We ran optB88-vdW//r²SCAN+rVV10 on the reaction HfCp(NMe2)3 → C11H22HfN3* + H* (by C-H scission; HfCp(NMe2)3 = (cyclopentadienyl)tris(dimethylamido)hafnium) at a full inhibitor layer of aniline (bound by aniline → C6H6N* + ½ H2; 5.4 per nm²) on bare Cu(111) (1.48 nm² cell) (remark: not checked against measurements; a surface atom is drawn up, over an unknown barrier; from a constrained structure, not a true saddle) and found that its TS energy relative to separated reactants is 2.26 eV, its ΔE‡ (from the adsorbed state) is 3.06 eV and its shift of the transition-state energy by the inhibitor, inhibited less uninhibited surface, each at its best site is 2.80 eV.
We ran rev-vdW-DF2 on the reaction CH2CHCCH* → CHCHCCH* + H* on Mo(110) and found that its C-H separation at the saddle point for the dissociating bond is 1.61 Å, its imaginary frequency of the transition state (magnitude, rigid slab) is 1021 cm^-1, its net atomic Bader charges summed over the adsorbate in the transition state is -1.76 e and its ZPE(TS) − ZPE(reactant state) is -0.15 eV.
We ran PBE0-D3(BJ)//ωB97X-D3(BJ) on the gas-phase dissociative electron attachment e⁻ + NiCl2(cod) → NiCl(cod)⁻ (rearranged) + Cl (cod: 1,5-cyclooctadiene) (remark: not checked against measurements; the double hybrid and the other functionals disagree) and found that its thermochemical onset at 0 K is 2.11 eV.
We ran DFT-r2SCAN on an H atom (neighbours Zn at 1.67 Å (which has 3 O), In at 1.83 Å (4 O); nearest O at 2.32 and 2.72 Å) at an O vacancy holding one H (charge 0; as H on metal; the missing O was bonded to 3 In and 1 Zn; nearest metals Ga at 1.7 Å, In at 1.8 Å, In at 2.3 Å, Zn at 2.9 Å and In at 3.6 Å) in amorphous In-Ga-Zn-O (In:Ga:Zn = 2:1:1) (remark: not checked against measurements; a learned potential made the glass; this form is never the stable one in HSE06) and found that its isotropic hyperfine coupling a$_{iso}$(¹H) is 10.6 MHz, its smallest-magnitude principal value of the ¹H hyperfine tensor is 9.2 MHz, its middle eigenvalue of the ¹H hyperfine matrix (ordered by magnitude) is 9.7 MHz and its strongest principal hyperfine coupling to the hydrogen-1 nucleus is 12.9 MHz.
When atomic H adsorbed on dried amorphous SiO2, with strained, exposed Si and 1.4 free OH per nm² (coverage 0.69 per nm²) is calculated with HSE06-D3//r²SCAN+rVV10 (remark: the same calculation in r2SCAN+rVV10 missed its lab check; one small patch, and a learned potential made the glass; the surface is metastable, as it has a lower form; a bond of the surface opens), the E$_{slab}$+ads − E$_{slab}$ − E$_{ads}$,free is -1.48 eV and the adsorption energy using one-half the total energy of free H$_2$ as the zero is 0.78 eV.
When wurtzite Al$_{0.75}$Sc$_{0.25}$N with 8.33% Ga on the cation sublattice (unstressed, disorder represented by a single Al$_{32}$Sc$_{12}$Ga$_4$N$_{48}$ quasirandom cell) is calculated with DFT (LDA) (remark: the same calculation in r2SCAN+rVV10 missed its lab check), the k_t² is 17.0 %.
When N in an interstitial position ($\mathrm{N_{i}}$) in IGZO (P2/m) (Ga and Zn ordered in rows, charge +2, spin 1/2, about Cs symmetry, nucleus: O with 1 N at 1.33 Å, 1 Ga at 2.09 Å and 2 In at 2.37 to 2.39 Å, 1.33 Å from the atom with the most spin) is calculated with DFT-HSE06, the ¹⁷O isotropic hyperfine coupling constant is -19.6 MHz, the A$_{dip}$(¹⁷O) (A∥ = A$_{iso}$ + 2A_dip) is -31.4 MHz, the electric quadrupole interaction constant eQV_zz/h of O-17 is -11.0 MHz, the η$_Q$ is 0.13, the spin density integrated over the atom's Voronoi cell is 0.164 electrons and the integrated s spin density inside the atomic PAW sphere is 0.003 electrons.
When tricarbonyl(cycloheptatriene)molybdenum adsorbed on a full inhibitor layer of bis(dimethylamino)dimethylsilane (bound by SiMe2(NMe2)2 + H* → SiC4H12N* + C2H7N; 1.8 per nm²), less one molecule per cell, on amorphous Al2O3 with 7.2 OH per nm² (1.11 nm² cell) is calculated with transition-state theory on HSE06-D3(BJ)//r²SCAN+rVV10 (remark: not checked against measurements; one patch of a glass that a learned potential made; the slab has a lower form; with estimated vibrations), the Arrhenius activation energy of molecular desorption at 250 °C is 1.08 eV, the log10(k$_{des}$/s⁻¹) for molecular desorption at 150 °C is 6.4, the log10(k$_{des}$/s⁻¹) for molecular desorption at 250 °C is 8.9 and the log10(k$_{des}$/s⁻¹) for molecular desorption at 350 °C is 10.5.